| Crystal | System | Theory | Remark | Transition-state energy relative to the initial state, excluding zero-point energy [eV] |
|---|---|---|---|---|
| penetration of atomic nitrogen into the silicon-terminated (111) surface of C54-phase TiSi2 | axes a < b < c, the most weakly bound atom of an adsorbed layer of 4.4 N atoms/nm² (3 per cell), with the others left on the surface, from its most stable site up to 2.15 Å deep to that 2.15 to 4.3 Å deep | r2SCAN+rVV10 on rescaled rev-vdW-DF2 geometries | not checked against measurements; the clean surface is partly reconstructed; a lower route may have been missed; not the effective barrier, as the route passes a lower minimum that would trap the atom | 1.46 |